According to DFT (r2SCAN), Sr3P14 (P21/c) has a stiffness matrix element C11 of 51.0 GPa, a stiffness matrix element C12 of 17.5 GPa, a stiffness matrix element C13 of 15.6 GPa, a stiffness matrix element C22 of 47.1 GPa, a stiffness matrix element C23 of 16.0 GPa and a stiffness matrix element C33 of 32.3 GPa.
At the r2SCAN shifted to the HSE06 gap level, NaPm(SO4)2 (#11) shows a long-wavelength refractive index of 1.63, a high-frequency relative permittivity of 2.65, a real part of the complex refractive index at 589 nm of 1.64, an optical birefringence (λ → ∞) of 0.057, a birefringence at a wavelength of 589 nm of 0.060 and an Abbe no. of 72.
At the r2SCAN+U level, Li2AgCuF6 (P21/c) shows a formation energy from the elements of -2.21 eV/atom.
At the DFT (r2SCAN) level, YNiSn (#189) shows an optical reflectivity R at 450 nm of 47 %, an optical reflectivity R at 550 nm of 46 %, an optical reflectivity R at 633 nm of 57 % and an optical reflectivity R at 650 nm of 58 %.